C15H7Cl2N4O2 in P2_1/c, pressure: 2 GPa; OFR2; hole effective mass mh* harmonically averaged over directions 0.845 mₑ
WMo3S4Se2Te2 in P3m1, ordering with P3m1 symmetry, 4% of pairs unlike; DFT (LDA) (remark: doubtful: it includes the strain energy of another functional's geometry); configurational energy relative to the ordered P3m1 structure containing 0% unlike pairs -0.194 meV/atom
Ti10PdPt in C2/m; DFT-HSE06; atomic volume 16.4 Å^3/atom
Ge2Sb2Se5 in P-3m1, ordering with P-3m1 symmetry, 14% of pairs unlike; MACE-MPA-0 (machine-learned potential) (remark: doubtful: it includes the strain energy of another functional's geometry); formation energy -0.22 eV atom⁻¹
PbCdSTe in R3m, +3% biaxial strain in (0001), no Poisson relaxation; optB86b-vdW; calculated minimum direct band gap 0.530 eV
LaAlSe2 in Cm, pressure: 1.5 GPa; DFT-PBEsol; optical transition energy (median) 2.323 eV
AgSc4AlSe8 in P-42m, uniaxial strain ∥ [100]: +2.4%; SevenNet-l3i5 (machine-learned potential); elastic strain energy 0.914 meV/atom; longitudinal stress in uniaxial tension (+) or compression (−) 0.417 GPa
C8H5ClN4 in P-1; PBEsol+D3(BJ); conduction-band effective mass 2.18 mₑ
Sc3Fe2Cu6Ni in R-3m; PET-OMat-S (machine-learned potential); G_VRH 42.47 GPa; VRH Young's modulus 113.5 GPa; elastic stiffness c11 170.0 GPa; elastic stiffness c12 97.78 GPa; elastic stiffness c13 76.77 GPa; elastic stiffness c33 199.9 GPa
NaLi2AcP2 in P-3m1; MACE-MPA-0 (machine-learned potential); formation energy -0.91 eV atom⁻¹
HfNiPb in Pnma; DFT-r2SCAN; density of states N(E) averaged over approximately EF ± 0.4 eV 0.520 states/eV per atom
Hg3Bi2S2Cl8 in C2/m, +0.8% equibiaxial strain in (100); r²SCAN+D3(BJ); hole effective mass mh* harmonically averaged over directions 1.550 mₑ; elastic strain energy 0.396 meV/atom; mean in-plane normal stress in the tension-positive convention 0.391 GPa
Ga2Al2N3P in R3m; DFT-r2SCAN; atomic volume 12.8 Å^3/atom
Ge4Si7C in Pm; DFT-r2SCAN; volumetric mass density 3.624 g/cm3; average distance from each atom to its closest neighbor 2.233 Å; a 6.558 Å; unit-cell edge length b 3.774 Å; length of lattice vector c 9.239 Å; β (conventional cell) 90.04 deg
Hf4ZrRh in P4/mmm, under uniaxial strain of +1% in the [001] direction, other dimensions fixed; DFT (LDA); density of states N(E) averaged over approximately EF ± 0.2 eV 1.046 states/eV per atom
Mo2Pt2Se5Te3 in P3m1; rVV10; elastic stiffness c44 18.51 GPa; Hill-averaged Poisson ratio 0.278